First-principles data

Crystal  Space group  System  Functional  Remark  Result
the reaction Mo(CH2CHCH2)Cp(CO)* → MoCp(CO)* + CH2CHCH2* on Mo(110)  -  -  harmonic transition-state theory on RPBE//rev-vdW-DF2  close to its periodic image, so may depend on the cell's size  lg(k<sub>rev</sub>/s⁻¹) at 300 °C, site-normalised, unit coverages 9.9
adsorbed WCl<sub>5</sub> on a fluorinated monoclinic HfO<sub>2</sub> (-111) surface carrying 18.3 F atoms per nm²  -  molecular adsorption, coverage 0.76 nm⁻²  HSE06-D3//r²SCAN+rVV10  not checked against measurements; the surface is metastable, as it has a lower form; a bond of the surface opens  adsorption energy (negative if bound) -1.42 eV
WSi<sub>2</sub> (tungsten disilicide)  I4/mmm, no. 139  unsupported (110) film with a thickness of 0.68 nm, made, 3-monolayer film, J ∥ [1-10], 300 K  r2SCAN meta-GGA  not checked against measurements  ballistic conductance per width G/W at -0.2 eV relative to the Fermi level 8.48 G₀/nm; ballistic conductance per width G/W at -0.1 eV relative to the Fermi level 8.16 G₀/nm; ballistic conductance per width G/W at +0.1 eV relative to the Fermi level 5.10 G₀/nm; ballistic conductance per width G/W at +0.2 eV relative to the Fermi level 4.03 G₀/nm
clean (0001) facet of Ru  -  methoxo(methyl)bis(methylcyclopentadienyl)hafnium adsorbed on a full inhibitor layer of acetic acid (bound by AcOH → C2H3O2* + ½ H2; 7.6 per nm²), 1.57 nm² of surface per supercell  transition-state theory on r²SCAN+rVV10  not checked against measurements; with estimated vibrations  log10 of the rate coefficient for molecular desorption in s⁻¹ at 150 °C 12.8
romarchite (stannous oxide)  -  platinum on the tin site (Pt<sub>Sn</sub>)  HSE06 hybrid DFT  a further charge may be stable; this method missed its lab check  stable dopant charge state q (the only one) 0.00 e
SiO<sub>2</sub> glass  -  one He atom  PBE0-D3(BJ) on r²SCAN+rVV10 geometries  not checked against measurements; a learned potential made the glass  dissolution energy at the most favourable site (referenced to the free gas, negative for binding, 5-cell median) -0.05 eV
the reaction CH2N* → HCN* + H* on Mo/N-terminated β-Mo2N(001)  -  -  r²SCAN+rVV10//rev-vdW-DF2  the same calculation in rev-vdW-DF2 missed its lab check  activation energy from the adsorbed reactant 0.43 eV
an O vacancy near the interface of orthorhombic Hf0.5Zr0.5O2(100) on amorphous SiO2  -  1.8 Å into the amorphous SiO2 from interface 1, total charge 0, reaction: Si-Si + a free H atom → Si• + H-Si, or a bridge of H  HSE06 hybrid DFT  one path at one site in one model; an end point may not be fully relaxed; may include a change elsewhere in the stack; not checked against measurements  energy of the initial state relative to the neutral site alone and a free H atom 0.08 eV; energy of the transition state relative to the neutral site alone and a free H atom 0.14 eV
reaction Mo((CH3)3CN)* → Mo(CH3C(CH2)(CH3)N)* + H* on Si-terminated tetragonal MoSi2(112)  -  -  r²SCAN+rVV10//rev-vdW-DF2  this method puts whole depositions too far uphill  ΔE of reaction with adsorbates at infinite separation -0.06 eV
reaction SiH3OCH(CH2N(CH3)2)(CH3)* → SiH2OCH(CH2N(CH3)2)(CH3)* + H* on Ni/Si-terminated NiSi(010) (axes b < a < c)  -  -  harmonic transition-state theory on optB88-vdW//rev-vdW-DF2  the same calculation in rev-vdW-DF2 missed its lab check on barriers; it probably has a faster way to split  log10(k<sub>f</sub>/s⁻¹) at 200 °C 12.9; log10(k<sub>f</sub>/s⁻¹) at 300 °C 12.9; log10(k<sub>f</sub>/s⁻¹) at 400 °C 13.0; lg(k<sub>rev</sub>/s⁻¹) at 300 °C, site-normalised, unit coverages 6.6; log10 of the reactive sticking probability at 300 °C 0.0
Pd (palladium)  Fm-3m, no. 225  hydrogen at an interstitial site (H<sub>i</sub>), energetically most favorable site, gaseous H<sub>2</sub> as the H reservoir  RPBE on rescaled r²SCAN geometries  run without spin, though r2SCAN would give the crystal moments  solution energy E<sub>sol</sub> excluding zero-point energy 0.05 eV; ZPE-corrected solution energy (ZPE from r2SCAN) -0.03 eV
MgCp2 adsorbed on Si(100)-(2×1), with one H on each dimer atom  -  molecular adsorption, coverage 0.85 nm⁻²  r²SCAN+rVV10  not checked against measurements  adsorption energy (negative if bound) -0.48 eV
corundum (aluminum oxide)  -  antimony on the aluminum site (Sb<sub>Al</sub>), q = -2, Sb relaxed off-site, no electron–phonon scattering, defect density 1e20 cm⁻³, isotropic average  r²SCAN + T-matrix and Boltzmann transport  this method missed its lab check on dopants that give free carriers; may not be converged in the phonon mesh; the change in the bonds probably reaches beyond the atoms calculated  lattice thermal conductivity at room temperature with defect scattering from the mass difference only 30.1 W m⁻¹ K⁻¹
La/W co-substituted Hf<sub>0.5</sub>Zr<sub>0.5</sub>O<sub>2</sub> (monoclinic, P21/c) with cation fractions of 12.5% and 6.25%, respectively  -  zero external stress, random alloy modelled by one Hf<sub>13</sub>Zr<sub>13</sub>La<sub>4</sub>W<sub>2</sub>O<sub>64</sub> SQS  DFT (PBEsol)  the monoclinic phase is strongly distorted; linear only in small fields  mean static dielectric constant at fixed strain 27.7; smallest principal component of the clamped static dielectric tensor 19.8; intermediate principal static dielectric constant at constant strain 29.0; largest principal low-frequency dielectric constant, clamped (fixed strain) 34.3
gas-phase reaction Sr(OEt)2 → SrH(OEt) + MeCHO  -  -  r²SCAN-D4//PBE0-D3(BJ)  not checked against measurements  ΔH_298K for the reaction 226.4 kJ mol⁻¹
the aqueous cleavage of the Si-N bond of Si(NH2)2F-N(SiH3)2 (a cluster model of silicon nitride) by water (helped by H3PO4)  -  3 further explicit waters, etchant at 1 mol/L, associative path  LC-ωPBE-D3(BJ)/SMD//B3LYP-D4  this method missed its lab check  free energy of the pre-reaction complex with respect to the isolated reactants at 25 °C 19.1 kJ mol⁻¹; ΔG‡(TS1) vs. separated reactants (Si–O formation, 25 °C) 23.6 kJ mol⁻¹; free energy of intermediate 1 (adduct) at 25 °C with respect to the separated reactants 4.4 kJ mol⁻¹; Gibbs free energy of the second intermediate (adduct) relative to the separated reactants at 25 °C -15.7 kJ mol⁻¹; G<sub>rel</sub> of the 3rd TS (H transfer, T = 25 °C, zero at separated reactants) -15.3 kJ mol⁻¹; G(INT3, adduct) − G(separated reactants) at 25 °C -45.4 kJ mol⁻¹
the gas-phase dissociation GeMe3Br⁺ → GeMe3⁺ + Br  -  -  ωB97M-V//ωB97X-D3(BJ)  not checked against measurements  energy change on dissociation at 0 K 0.59 eV
Ti at the Σ3 (112)[1-10] symmetric tilt grain boundary in fcc Al  -  substituting for Al, 1.28 solute atoms per nm²  r2SCAN meta-GGA  the solute changed the boundary's structure  min. Ti-Al interatomic distance, d<sub>min</sub> 2.72 angstrom; change in grain boundary normal expansion with respect to the clean boundary -0.17 angstrom
amorphous oxide with a metal composition of In:Ga:Zn = 1:3:6  -  Zn atom (bonded to 4 O at 1.93 to 1.97 Å), quenched sample no. 3, free of defects  r2SCAN meta-GGA  such values missed their lab check; a learned potential made the glass  QCC C_Q for Zn-67 13.0 MHz; quadrupolar asymmetry 0.41
amorphous oxide with a metal composition of In:Ga:Zn = 2:2:1  -  O atom (neighbours In at 2.07 Å (which has 5 O), In at 2.09 Å (6 O), In at 2.12 Å (6 O)), quenched sample no. 2, free of defects  LAK ΔSCF on r²SCAN geometries  not checked against measurements; a learned potential made the glass  O 1s XPS binding energy shift vs. the mean over O atoms in the defect-free film -0.83 eV
cubic Y2O3  Ia-3  N on O's site, charge +2, spin 1/2, about C1 symmetry, nucleus: N with 1 O at 1.38 Å and 3 Y at 2.30 to 2.58 Å, part of the defect and with the most spin  HSE06 hybrid DFT  -  p-projected spin magnetization within the atom's PAW sphere 0.445 electrons
substitutional Ru on the Mo site in freestanding 2H-MoTe<sub>2</sub> monolayer  -  -  r²SCAN+rVV10  such values missed their lab check  acceptor level (0/1-) above E<sub>v</sub> 1.08 eV; acceptor level (0/1-) below E<sub>c</sub> 0.09 eV; defect level ε(0/-1) with respect to the vacuum level -4.00 eV
native oxide of molybdenum, modeled as amorphous MoO<sub>3</sub> with 4.1 OH per nm²  -  reaction [C4H9S]* + MoO2Cl2 → Cl* + [C4H9S]MoO2Cl at a full inhibitor layer of butanethiol (bound by BuSH + OH* → C4H9S* + H2O; 4.1 per nm²), A = 1.46 nm², P = 10 Pa  transition-state theory on rev-vdW-DF2//r²SCAN+rVV10  not checked against measurements; no saddle was found; one patch of a glass that a learned potential made; the products lie above the transition state; with estimated vibrations  log10 of the reaction probability per surface collision at 400 °C -9.4
amorphous Al<sub>2</sub>O<sub>3</sub> film with TaN(001) top and bottom electrodes and 4.8 × 10¹⁴ cm⁻² of extra oxygen  -  Al atom (bonded to 5 O at 1.80 to 2.06 Å and 1 N at 1.99 Å; 2.1 Å into the amorphous Al2O3 from the electrode's outer plane) in a stack  PBEsol ΔSCF on r²SCAN geometries  atoms' shifts narrowly missed their lab check; one small model of the interface; the stack has a lower, rebuilt form; the shift's zero is unsure by a few tenths of an eV; the frozen core made Al's shifts 12% off in test molecules  Al 2p binding energy shift relative to the average in amorphous Al<sub>2</sub>O<sub>3</sub> at 3 to 5.5 Å from the metal -0.39 eV; initial-state component of the Al 2p BE shift (vs. mean BE 3–5.5 Å from the metal in a-Al<sub>2</sub>O<sub>3</sub>) 0.09 eV; final-state part of the Al 2p CLS (vs. a-Al<sub>2</sub>O<sub>3</sub> mean, 3–5.5 Å from the metal) -0.48 eV